{"compound": "amorphous InGaZnO4 (cooled at 270 K/ps)", "system": "O atom (neighbours Ga at 1.88 Å (which has 4 O), In at 2.18 Å (6 O), In at 2.26 Å (5 O), In at 2.29 Å (5 O); 2.72 Å from the defect) at an O vacancy (charge 0; the missing O was bonded to 2 In and 2 Zn; nearest metals Zn at 1.5 Å, Zn at 1.9 Å, In at 1.9 Å, In at 2.4 Å and Ga at 3.5 Å)", "method": "r2SCAN with half a core hole", "remark": "such values missed their lab check; a learned potential made the glass", "oxygen K-edge absorption threshold shift ΔE relative to the same atom in the absence of the defect [eV]": -0.58, "change in oxygen K-edge X-ray absorption centroid energy from that of the same atom without the defect [eV]": -0.18}